First-principles data

Calculations on SiC in P6_3mc (6H polytype, pure shear stress on the (10-10) plane in the [-12-10] direction) with DFT (r2SCAN) yield a linear-elastic shear modulus of 208 GPa.
Calculations on calcium oxide (CaO) in Fm-3m (shear plane (001), shear direction [110], remaining stresses zero) with DFT (r2SCAN) yield a linear-elastic shear modulus of 80 GPa.
With DFT (r2SCAN), we obtain for W in Pm-3n (A15 structure, in shear on (001) along [010], other stresses relaxed) a linear-elastic shear modulus of 108 GPa.
With DFT (r2SCAN), we obtain for PtAl2 in Fm-3m (fluorite-type structure, in shear on (110) along [1-10], other stresses relaxed) a linear-elastic shear modulus of 36 GPa.
With DFT (r2SCAN), we obtain for molybdenum silicide (Mo3Si) in Pm-3n (Cr3Si structure, sheared on the (001) plane in the [010] direction, all other stresses zero) a linear-elastic shear modulus of 119 GPa.